| Formula | Space group | Theory | Formation energy [eV per atom] |
|---|---|---|---|
| CuAl6 | I4/mmm, #139 | SevenNet-l3i5 (machine-learned potential) | -0.1 |